First-principles data

Formula, System, Functional, Remark, Energy relative to AbC AcB stacking [meV per unit cell], Interlayer spacing between the facing atomic planes [Å], Electrostatic potential step (vacuum above minus below) [mV]
"SnSSe over PtSe2 (S, Sn and Se planes from the bottom up) at the AbC AcB/AbC BaC midpoint stacking", "sites lettered from the bottom, anions in capitals, strained to a common lattice", r2SCAN+rVV10, not checked against measurements, 11.82, 3.176, 335.2